Calculated properties

NaC9H7O7 (P-1), -0.5% uniaxial strain along [001] by GGA-PBEsol → computed smallest direct gap 3.361 eV
lead zirconium oxide (PbZrO3) (R-3c) by r²SCANh → computed smallest direct gap 3.999 eV
C16H22O8 (P-1) by r²SCAN+D3(BJ) → computed smallest direct gap 2.980 eV
diyttrium triselenide (Y2Se3) (Ia-3) by HSE → computed smallest direct gap 2.723 eV